First-principles data

formula & symmetry & system & theory & remark & result \\
\hline
ZnGaInO$_4$ & P2/m, No. 10 & F-Sn pair (F$_\text{i}$–Sn$_\text{Ga}$), cation-ordered cell, minimum-energy defect configuration for every charge state & HSE06 & not checked against measurements & lowest principal value of the elastic dipole (positive if it expands the crystal) (charge 0) 13.0 eV; middle principal value of the elastic dipole (positive if it expands the crystal) (charge 0) 17.2 eV; highest principal value of the elastic dipole (positive if it expands the crystal) (charge 0) 18.1 eV \\
SiOCH model surface of methylated a-SiO$_2$ (2.8 Si-CH$_3$/nm², 1.4 OH/nm²) & - & tricarbonyl(trimethylenemethane)ruthenium adsorbed on a full inhibitor layer of HCOOH (bound by HCOOH + OH* → CHO2* + H2O; 1.4 per nm²), less one molecule per cell,, 1.45 nm² supercell & r2SCAN+rVV10 & not checked against measurements; one patch of a glass that a learned potential made; the slab may have a lower form & molecular adsorption energy (negative if bound) -0.54 eV \\
clean (0001) surface of ruthenium & - & bis(ethylcyclopentadienyl)ruthenium adsorbed on a full inhibitor layer of diethyl disulfide (bound by Et2S2 → 2 C2H5S*; 2.5 per nm²), 1.57 nm² supercell & r2SCAN+rVV10 & not checked against measurements & molecular adsorption energy (negative if bound) -0.61 eV \\
unfunctionalized a-HfO$_2$ & - & reaction HfCl4 → HfCl3* + Cl* (dissociative adsorption), 1.19 nm² supercell & RPBE//r2SCAN+rVV10 & r2SCAN+rVV10 missed its lab check on barriers; a lower path may exist; one patch of a glass that a learned potential made & activation barrier (from the adsorbed state) 0.68 eV; transition-state energy (relative to the separated reactants) -0.16 eV; reverse barrier 0.31 eV \\
InMe3 adsorbed on hydroxylated rutile SnO2(110), with 4.7 terminal OH and 4.7 bridging OH per nm² & - & non-dissociative adsorption, θ = 0.78 nm⁻² & r2SCAN+rVV10 & at best metastable, as a reacted form is lower in r2SCAN+rVV10 & deformation energy of the surface 0.15 eV; deformation energy of the adsorbate 0.08 eV; interaction energy of the deformed adsorbate and surface -1.12 eV; nonlocal dispersion term of the adsorption energy -0.35 eV \\
amorphous In-Ga oxide (In:Ga = 1:1) & - & In atom (bonded to 6 O; 2.74 Å from the defect) at interstitial H (charge +1; as a hydroxyl; nearest metals In at 2.6 Å, In at 2.7 Å, In at 2.7 Å, In at 3.0 Å and Ga at 3.0 Å) & LAK on r2SCAN geometries & such values missed their lab check, which had only other elements; a learned potential made the glass; includes a lasting rearrangement of the glass & quadrupole coupling C_Q of ¹¹⁵In -179 MHz \\
gas-phase dissociative ionization e⁻ + TiCp(NH2)2 → TiCp(NH2)⁺ + NH2 + 2 e⁻ & - & - & B2GP-PLYP-D3(BJ)//ωB97X-D3(BJ) & not checked against measurements & thermochemical threshold energy at 0 K 9.88 eV \\
a vacancy of N at the 180° domain wall on (21-30) in wurtzite GaN & - & an IDB* with a kink every 2½ cells, whose step moves those kinks, charge +1, one defect per 87 Å² of wall & PBEsol on r2SCAN+rVV10 geometries & not checked against measurements; uncorrected for its images' field, which can attract the wall & barrier for the wall to step through the defect (easier direction) 0.697 eV; barrier for the wall to step through the defect (harder direction) 0.697 eV; highest overall climb for the wall to pass the defect (easier direction) 1.380 eV; highest overall climb for the wall to pass the defect (harder direction) 1.381 eV \\